According to r2SCAN meta-GGA, an In atom (bonded to 5 O; 2.95 Å from the defect) at interstitial H (charge +1; as a hydroxyl; nearest metals Ga at 2.5 Å, Ga at 2.5 Å, Zn at 2.6 Å, In at 2.9 Å and In at 3.2 Å) in low-density a-InGaZnO4 model with ρ = 4.75 g·cm⁻³ (remark: not checked against measurements; a learned potential made the glass; the structure isn't a minimum in HSE06; without the cell's charged background, about 0.2 eV higher per unit of positive charge; with the core hole its sign may differ) has an initial-state chemical shift of the In 1s binding energy from its mean in the defect-free film of 0.36 eV and an In 1s binding energy shift in the initial-state approximation, relative to the same atom without the defect of 0.17 eV.